Formula; Symmetry; System; Method; Remark; Result
MgZnSe2; P-4m2; interstitial Mo, an ordered alloy, in the growth that favours it most, with chemical potentials relative to the elements of 0 eV for Mo; r2SCAN+rVV10 with HSE06 band edges; "a lower state may be missing; not checked against measurements"; "E_form at the VBM (q = +2) 0.84 eV; E_form at the VBM (q = +1) 2.38 eV; E_form at the VBM (q = 0) 4.85 eV; E_form at the VBM (q = -1) 7.59 eV; E_form at the VBM (q = -2) 11.36 eV; formation energy with the Fermi level at midgap 3.79 eV"
Si-N cleavage at Si(NH₂)₂-NH in the silicon nitride ring model Si(NH₂)₂NH(SiH₂NH)₃ by HF + H₃O⁺ (aq); -; reactants plus 3 explicit H2O, preformed etchant complex conc. 1 M, associative mechanism; PBE0-D3(BJ)/SMD//B3LYP-D4; this method missed its lab check; "reactant-complex free energy at 25 °C, referenced to the free reactants -39.0 kJ/mol; free energy of the Si–O bond-forming transition state TS1 relative to the isolated reactants at 25 °C -16.4 kJ/mol; free-energy difference at 25 °C (first intermediate, an adduct, minus separated reactants) -46.0 kJ/mol; ΔG(TS2, 2 H transfers) vs. separated reactants at 25 °C -39.3 kJ/mol; Gibbs free energy of the second intermediate (adduct) relative to the separated reactants at 25 °C -77.1 kJ/mol; Gibbs free energy of TS3 (3 H transfers) relative to the separated reactants at 25 °C -52.1 kJ/mol"
monoclinic HfO₂; P2₁/c, no. 14; Mg_Hf-W_Hf pair, q = -2, S = 1, approximate C1 symmetry; r2SCAN on HSE06 geometries; -; "sum of Hf atomic spin populations 0.09 electrons; sum of Mg atomic spin populations 0.00 electrons; sum of O atomic spin populations 0.45 electrons; sum of W atomic spin populations 1.45 electrons"
an O vacancy near the interface of SiO2 on the polar faces of Al0.25Ga0.75N; -; 3.0 Å into the amorphous SiO2 from interface 1, the metal face, (0001), of Al0.25Ga0.75N against SiO2, total charge 0, reaction: Si-Si + H2O → Si-OH + H-Si; HSE06 hybrid DFT; "one path at one site in one model; the molecule starts bonded to another atom; may include a change elsewhere in the stack; not checked against measurements"; energy difference between final and initial states, E_f − Ei 0.69 eV
dangling bond of O3≡Si• type near the SiO₂/Si₀.₅Ge₀.₅(001) interface (Si₀.₅Ge₀.₅ strained to Si); -; 3.6 Å into the amorphous SiO2 from interface 2, total charge 0, reaction: Si• + H2S → Si-SH + H; HISS; "one path at one site in one model; not checked against measurements"; "forward energy barrier 0.21 eV; Ea,rev 0.16 eV; energy difference between final and initial states, E_f − Ei 0.06 eV"
BeO; P6₃mc, no. 186; B4 structure, fully relaxed (pure) shear in the (0001)[11̄00] system; r2SCAN meta-GGA; -; "stored elastic energy under 1.4% shear deformation 0.6 meV per atom; stored elastic energy under 3.5% shear deformation 3.8 meV per atom; stored elastic energy under 7% shear deformation 15.2 meV per atom; stored elastic energy under 10.5% shear deformation 33.7 meV per atom; stored elastic energy under 14% shear deformation 58.7 meV per atom; stored elastic energy under 17.5% shear deformation 89.3 meV per atom"
single Cl atom on free-standing monolayer 1H-MoS₂ with two S vacancies, one per face, as close together as possible; -; -; HSE06-D3(BJ) on r2SCAN+rVV10 geometries; "r2SCAN+rVV10 missed the one such barrier measured; bonds of the sheet break open; partly strain, at r2SCAN+rVV10's lattice constant"; "penetration barrier through the sheet from the landing site 2.97 eV; TS energy for crossing the sheet (free-atom reference) -1.20 eV; transition-state energy for crossing the sheet vs. ½ Cl₂ 0.12 eV; penetration TS energy referenced to an adatom on the defect-free sheet -0.40 eV"
clean TiN(100) surface; -; "surface Ti atom (bonded to 5 N, and to N of the adsorbate; level with the adsorbate-free surface's top heavy atom; one of 2 alike) beside the adsorbed product of the step Zr(NMe2)4 → Zr(NMe2)3* + NMe2*, θ = 0.86 nm⁻²"; r2SCAN+rVV10; "the program warned about the relaxation's electronic state; the product may have lower forms"; "shortest Ti–N bond 2.05 Å; longest Ti-N bond distance 2.20 Å; Ti–N(ads) bond length 2.32 Å"
the gas-phase dissociative ionization e⁻ + Cu(OH)(iPr-amd) → Cu(iPr-amd)⁺ + OH + 2 e⁻; -; iPr-amd: N,N'-diisopropylacetamidinato; ωB97M-V//ωB97X-D3(BJ); not checked against measurements; Eth (thermochemical, 0 K) 9.85 eV
aq. reaction producing CH₃(CH₃) + SiF₄ from SiF₃(CH₂CH₃) + HF; -; 1 M in pure H2O, no dissociation, no explicit solvent waters; LC-ωPBE-D3(BJ)/SMD//B3LYP-D4; "checked against only a few measurements; the continuum hydrates HF too weakly"; ΔG_rxn at 25 °C -93.6 kJ/mol
amorphous indium gallium oxide with an atomic In:Ga ratio of 1:5; -; "O atom (bonded to 1 In and 2 Ga; 3.09 Å from the defect) at an O vacancy (charge +2; the missing O was bonded to 1 In and 2 Ga; nearest metals Ga at 1.7 Å, Ga at 2.3 Å, In at 2.5 Å, Ga at 3.0 Å and Ga at 3.2 Å)"; r2SCAN meta-GGA; "such values missed their lab check; a learned potential made the glass"; "NQCC C_Q for ¹⁷O 4.87 MHz; ηQ 0.51"
amorphous indium zinc oxide with an atomic In:Zn ratio of 1:3; -; O atom (neighbours Zn at 1.96 Å (which has 4 O), Zn at 2.01 Å (4 O), Zn at 2.12 Å (5 O), In at 2.13 Å (5 O)), non-defective cell, melt-quench realization 7, spectrum broadened by 1 eV, photon energies calibrated using the experimental ZnO peak; r2SCAN with half a core hole; "not checked against measurements; a learned potential made the glass"; "σ_peak (O K-edge absorption, 1st of 2 peaks) 1.26 Mb; O K-edge XANES peak height (absolute cross section, 2nd of 2 peaks) 0.43 Mb"
the reaction RhCl3* → RhCl2* + Cl* on Si-terminated MnP-type RhSi(011) (axes b < a < c) precovered with 7.6 CH3 per nm²; -; 1.58 nm² cell; rev-vdW-DF2; "this method missed its lab check on clean surfaces' barriers; the layer rearranges into a higher form than its reference, and a lower one may exist; the search may have missed a lower arrangement of the layer"; "energy barrier for the surface reaction from the adsorbed initial state 0.33 eV; apparent activation energy relative to the gas-phase reactant -2.22 eV; change in transition-state energy from the clean surface, with both energies relative to the gas 2.19 eV"
zinc-blende Si₀.₅Ge₀.₅; -; Znᵢ, an ordered alloy, charge +1, spin 1/2, about Td symmetry, nucleus: Si with 4 Ge at 2.40 Å, 4.63 Å from the atom with the most spin, mean of 12 alike; r2SCAN on HSE06 geometries; the isotropic part lacks core polarization; "isotropic part of the ²⁹Si hyperfine tensor -5.58 MHz; silicon-29 dipolar hyperfine coupling constant (A∥ − A_iso)/2 -1.29 MHz"
HI adsorbed on Rh(111) precovered with 3.0 PF3 per nm²; -; 1.01 nm² cell; rev-vdW-DF2; this method missed its lab check on clean surfaces; chemisorption or physisorption energy (negative if bound) -0.90 eV
amorphous gallium zinc oxide with an atomic Ga:Zn ratio of 5:1; -; "O atom (bonded to 1 Ga and 3 Zn; 3.99 Å from the defect) at interstitial H (charge -1; as a hydroxyl; nearest metals Ga at 2.3 Å, Ga at 2.4 Å, Ga at 2.6 Å, Ga at 2.7 Å and Zn at 3.1 Å)"; r2SCAN meta-GGA; "not checked against measurements; a learned potential made the glass; metals trap two of the electrons; without the cell's charged background, about 0.2 eV higher per unit of positive charge; with the core hole its sign may differ"; "initial-state oxygen 1s core-electron binding energy minus its mean value in the film without defects -0.27 eV; change in the atom's initial-state O 1s binding energy on introducing the defect 0.28 eV"
sapphire (Al₂O₃); -; Hf_Al-N_O pair, charge +1, spin 1/2, about C1 symmetry, nucleus: Al with 5 O at 1.86 to 2.00 Å and 1 N at 1.91 Å, 1.91 Å from the atom with the most spin; PBEsol on HSE06 geometries; -; "²⁷Al nuclear quadrupole coupling constant (NQCC) -5.26 MHz; Voronoi spin population of the atom 0.001 electrons"
reactant complex of the gas-phase abstraction Ti(N(CH3)2)2Cl2 + OH → Ti(CH3NCH2)(N(CH3)2)Cl2 + H2O; -; 2S+1 = 2; r2SCAN-D4//ωB97X-D3(BJ); not checked against measurements; ΔH(298 K) relative to separated reactants -214.1 kJ/mol
amorphous In-Ga-Zn oxide (In:Ga:Zn = 1:2:1); -; "O atom (bonded to 1 In and 2 Ga; 3.63 Å from the defect) at an O vacancy holding two H (charge 0; as two H on metals; the missing O was bonded to 1 In, 1 Ga and 1 Zn; nearest metals Zn at 1.8 Å, Ga at 2.1 Å, In at 2.6 Å, Ga at 3.1 Å and Ga at 3.2 Å)"; r2SCAN meta-GGA; "such values missed their lab check; a learned potential made the glass"; "NQCC C_Q for ¹⁷O -3.39 MHz; ηQ 0.83"
3C-GaP; -; Mg_Ga-V_P pair, charge-state-specific ground-state geometry; HSE06 hybrid DFT; not checked against measurements; "lowest principal value of the force dipole tensor at defect charge q = -2, Fermi level at the top of the valence band (positive when it dilates the crystal) -14.7 eV; P2 (principal elastic dipole components ordered P1 ≤ P2 ≤ P3, positive = expansive), q = -2, EF = E_VBM -11.3 eV; largest principal elastic dipole component, q = -2, Fermi level referenced to and set at the VBM (positive sign for lattice dilation) 1.8 eV"
the reaction AlCl3* → AlCl2* + Cl* on Al/Rh-terminated RhAl(110) precovered with 5.9 Cl per nm²; -; 1.01 nm² cell; harmonic transition-state theory on RPBE//rev-vdW-DF2; "the saddle has no imaginary mode on a rigid slab; the layer rearranges into a higher form than its reference, and a lower one may exist; any barrier to entering the layer is left out; may be too fast, as any rise to the separated fragments isn't counted"; log10 of the reactive sticking coefficient at 300 °C, neglecting site blocking by the layer -13.8
isolated Au(ads) on biaxially strained Co(0001) (ε = −1.5%, compressive); -; -; r2SCAN+rVV10; not checked against measurements; adatom migration barrier for hopping in the most favorable direction 0.081 eV
amorphous Al2O3 on amorphous InGaZn4O7; -; "added N atom (bonded to 4 Al at 1.84 to 1.86 Å; 2.1 Å into the amorphous Al2O3 from the interface) at an O vacancy with 2 N in place of 2 O beside it (charge 0; 0.7 Å into the amorphous Al2O3 from the interface) in a stack"; r2SCAN ΔSCF on HSE06 geometries; "atoms' shifts narrowly missed their lab check; one small model of the interface; includes a wider rearrangement of the stack; atoms move off their sites"; core-level N 1s binding energy (on a scale that puts the mean O 1s line of the amorphous Al2O3 at 531 eV, calibrated to one measured line of each element) 396.43 eV
InGaZnO₄; P2/m, no. 10; Rh_Ga, Ga and Zn ordered in rows, charge 0, spin 1, about Cs symmetry, nucleus: Rh with 5 O at 2.01 to 2.05 Å, part of the defect and with the most spin; r2SCAN on HSE06 geometries; -; Voronoi spin population of the atom 1.427 electrons